Calculations on the gas-phase dissociative electron attachment e⁻ + nBu → C2H5⁻ + C2H4 (parent molecule: butyl radical) with B2GP-PLYP-D3(BJ)//ωB97X-D3(BJ) (remark: not checked against measurements) yield a thermochemical onset at 0 K of 1.25 eV.